Calculated properties

HSE06 hybrid DFT run on Mg4La3Sc (P4/mmm), Li substituting for Mg (9-fold site), 25% Li finished: density of states within about 0.4 eV of the Fermi level = 0.786 states/eV per atom
r²SCAN+SOC run on Mg3Y2Cu (P63/mmc, no. 194), (10-10) face, 5.1 Å thick film (remark: doubtful: it includes the strain energy of another functional's geometry) finished: surface energy = 1.0 J/m²
DFT-LDA run on MgBi4O8 (P1, no. 1) finished: calculated widest gap near the Fermi level = 1.073 eV, calculated gap between filled and empty levels = 0.645 eV
MACE-MPA-0 (machine-learned potential) run on Co2AlSi2 (P-3m1, no. 164), Au_{Co} center, 1 in every 12 substituted finished: substitution energy = 1.9 eV
r2SCAN meta-GGA run on Co2Al5 (P63/mmc), Sn substituting for Al (next to 6 Al and 6 Co), 1 in 20 finished: lattice constant a = 7.692 Å, lattice constant c = 7.533 Å, mean distance from the doped site to its 12 nearest neighbours = 2.652 Å, change in volume per atom = 2.586 %
r2SCAN meta-GGA run on TiNi2Si2 (P4/nmm), (100) surface, 5.4 Å film finished: density of states within about 0.2 eV of the Fermi level = 0.695 states/eV per atom
SevenNet-0 (machine-learned potential) run on K2IrCl2Br4 (C2/m, no. 12) finished: volume = 32 Å³ per atom
r²SCAN-L run on Hf3Zr4N7 (R3), Cl substituting for N (site 2 of 3), 1 in 14 finished: density of states within about 0.4 eV of the Fermi level = 0.348 states/eV per atom
DFT (PBEsol) run on Sr2Zr2Sb2OF2 (I4/mmm, no. 139) finished: calculated band gap = 0.0 eV
DFT (PBEsol) run on YbPt3 (Pm-3m), Co substituting for Pt, 1 in 24 finished: lattice constant a = 4.032 Å, mean distance from the doped site to its 12 nearest neighbours = 2.819 Å, change in volume per atom = -0.520 %
DFT-LDA run on VMn2As (Fm-3m), Ge substituting for As, 1 in 8 finished: density of states within about 0.4 eV of the Fermi level = 0.617 states/eV per atom
DFT (PBEsol) run on MnAu5In (P4/mmm) (remark: doubtful) finished: lattice constant a = 3.904 Å, lattice constant c = 8.476 Å, mean distance to the nearest neighbour = 2.777 Å
r2SCAN meta-GGA run on CeNi2Al3 (P6/mmm, no. 191), V_{Ce}^0 center, 36 atoms/cell finished: density of states within about 0.4 eV of the Fermi level = 1.261 states/eV per atom
DFT (PBEsol) run on La6As2SbBi2P (C2/m, no. 12) finished: density of states within about 0.4 eV of the Fermi level = 0.250 states/eV per atom, energy of mixing from La6As2SbBi3 and La6As2SbP3 in the C2/m structure = 10.23 meV/atom
r²SCAN+rVV10 run on Mg2PdGa3 (P63/mmc, no. 194) finished: density of states within about 0.4 eV of the Fermi level = 0.239 states/eV per atom
WC run on Sc4ZrNi5 (P4/mmm, no. 123), (101) face, 12.2 Å thick film (remark: doubtful: it includes the strain energy of another functional's geometry) finished: surface energy = 2.2 J/m²
HSE06+D3 run on AsSe2 (C2/m, no. 12), 2D slab, 2-layer slab finished: calculated band gap = 1.3 eV
HSE06 hybrid DFT run on Sc2Pt4AlSi3 (P-4m2), neutral Sc interstitial, 40-atom cell, from the pure elements (remark: doubtful: it includes the strain energy of another functional's geometry) finished: formation energy = 2.3 eV
PBEsol+SOC run on TaCo4Ga3 (I4/mmm, no. 139), (100) face, 4.1 Å thick film finished: density of states within about 0.2 eV of the Fermi level = 1.069 states/eV per atom, largest spin moment on one atom = 0.033 μB
DFT (PBEsol) run on Nb5CrCN5 (Pm, no. 6), Hf_{Nb} center (site 2 of 5), 1 in every 10 substituted (remark: not the ground state; doubtful) finished: net spin moment of the cell = 5.307 μB
DFT (PBEsol) run on Pt3Al (I4/mcm), Cu substituting for Al, 1 in 8 finished: substitution energy = 2.8 eV
PET-OMAD-S (machine-learned potential) run on Hf4Zn5GaAl6 (Cm), far pair finished: interaction energy of the pair (negative for attraction) = 0.107 eV
r²SCAN+D3(BJ) run on Nb4AsP3 (Pm, no. 6), V_{P}^0 center (site 3 of 6), 32 atoms/cell finished: calculated gap between filled and empty levels = 0.000 eV
vdW-DF2 run on Ba4In2O (P21/m, no. 11), C_{O} center, 1 in every 4 substituted (remark: doubtful: it includes the strain energy of another functional's geometry) finished: substitution energy = 7.1 eV
optB88-vdW run on In2SbBi (P-4m2, no. 115), Sb_{In}^0 center, relative to the pure elements, supercell of 32 atoms (remark: doubtful: it includes the strain energy of another functional's geometry) finished: formation energy = 1.2 eV
HSE06 hybrid DFT run on KH3Cu2Se2O10 (C2/m, no. 12) finished: calculated gap between filled and empty levels = 3.889 eV, largest spin moment on one atom = 0.794 μB
DFT-LDA run on CaCu3Si3GeO12 (R-3, no. 148) finished: magnetic moment = 0.1 μB per atom
HSE06 hybrid DFT run on Be2HgZn3S6 (C2, no. 5), (100) face, 16.7 Å thick film finished: ionization energy = 6.6 eV
r²SCAN+D3(BJ) run on Zr2TiS6 (P-3m1, no. 164), P_{S} center (site 2 of 3), 1 in every 24 substituted (remark: doubtful) finished: substitution energy = 2.9 eV
HSE06 hybrid DFT run on TaV2MoO6 (P1, no. 1), N_{O} center (site 2 of 2), 1 in every 18 substituted (remark: doubtful) finished: calculated widest gap near the Fermi level = 0.960 eV, calculated gap between filled and empty levels = 0.960 eV, net spin moment of the cell = 8 μB, largest spin moment on one atom = 2.467 μB
HSE06 hybrid DFT run on Hf2Sb (I4/mmm, no. 139), (001) face, 9.4 Å thick film finished: work function = 4.2 eV
MS1 run on Al4Zr2C5 (R-3m, no. 166), Ru_{Zr} center, 1 in every 8 substituted (remark: doubtful: it includes the strain energy of another functional's geometry) finished: substitution energy = 4.2 eV